Calculated properties

With B2GP-PLYP-D3(BJ)//ωB97X-D3(BJ), we obtain for the gas-phase ion-pair formation e⁻ + InH2(SMe) → InH(SMe)⁺ + H⁻ + e⁻ (remark: not checked against measurements) a thermodynamic threshold (T = 0 K) of 9.04 eV. Calculations on Pt substituting for one Al atom at a depth of 2.8 Å in Al-terminated RuAl(100) with RPBE on rescaled rev-vdW-DF2 geometries (remark: the same calculation in rev-vdW-DF2 missed its lab check on pure metals) yield an E$_{sub}$ (Pt replacing Al, solid Pt and Al as references) of 1.59 eV and a segregation energy relative to the equivalent site 5.8 Å below the surface (negative if this site is favored) of -0.19 eV. Calculations on single W atom on S-deficient freestanding monolayer 1T-SnS$_{2}$, one S atom removed from the top surface with HSE06+rVV10 on r2SCAN+rVV10 geometries (remark: not checked against measurements; may not be converged) yield an E$_{b}$ for penetration through the sheet, from the most stable site of 3.55 eV. With r2SCAN+rVV10, we obtain for the reaction Si-O + NH3 → Si-NH2 + H-O of one molecule with one Si-O bond in organosilicate glass (SiCOH) with one methyl group to each Si (modelled as Si22C22O33H66) (at one 1.62 Å bond picked as typical, with the attacked Si bonded to 3 O and 1 C, and the leaving O to 2 Si at an angle of 150° to the bond) (remark: barely checked against measurements; the glass is a bond-switching model; probably about 0.2 eV too low, to judge by coupled cluster on molecules) a relative TS energy ΔE$_{TS}$ (w.r.t. the gas-phase reactant and guest-free glass) of 1.46 eV and a transition-state energy above the molecule's lowest state beside the bond of 1.68 eV.